Computed values

the gas-phase ion-pair formation e⁻ + BBr3(SMe2) → BBr3⁻ + Me2S⁺ + e⁻; B2GP-PLYP-D3(BJ)//ωB97X-D3(BJ) (remark: not checked against measurements); thermochemical threshold Eth(0 K) 8.53 eV
amorphous form of InGaZnO₄, O atom (bonded to 1 In, 1 Ga and 2 Zn at 1.95 to 2.17 Å), pristine, quenched model 7; r²SCAN (remark: such values missed their lab check; a learned potential made the glass); NQCC C_Q for ¹⁷O 1.78 MHz; electric-field-gradient (EFG) asymmetry η 0.67
a-InGaZnO (In:Ga:Zn = 1:2:1), O atom (of those within 4 Å) whose 1s level changes most at an O vacancy holding one H (charge +1); LAK ΔSCF on r2SCAN geometries (remark: not checked against measurements; a learned potential made the glass; some sites include a lasting rearrangement of the glass); 1-sigma scatter of the oxygen 1s core-electron binding energy shift (ΔCEBE) across 12 sites 0.35 eV
adsorbate-free Si(001)-(2×1), reaction NH3(g) → NH2* + H* (dissociative adsorption) at the two atoms of one dimer (bare Si and bare Si), 2.36 nm² surface cell; transition-state theory on rev-vdW-DF2//r2SCAN+rVV10 (remark: r2SCAN+rVV10 missed its lab check on barriers); log10 r (r in s⁻¹ per free site), from the gas phase at 1 Torr and 1000 °C 4.6; log10 k (s⁻¹) for barrier crossing from the adsorbed state, 400 °C 6.8; log10 k (s⁻¹) for barrier crossing from the adsorbed state, 600 °C 8.2; log10 k (s⁻¹) for barrier crossing from the adsorbed state, 800 °C 9.0; log10 k (s⁻¹) for barrier crossing from the adsorbed state, 1000 °C 9.6